Computed values

* HfZrSnS6, sheet, -1.2% biaxial strain in its plane: DFT-PBEsol electron affinity 5.89 eV
* lead selenide (PbSe), atomically thin sheet: DFT-PBEsol electron affinity 3.27 eV
* zirconium nitride chloride (ZrNCl), atomically thin sheet, +2.4% biaxial strain in its plane: revPBE electron affinity 4.87 eV
* Pt3HfSe8, atomically thin sheet, +2.4% biaxial strain in its plane: optB86b-vdW electron affinity 4.85 eV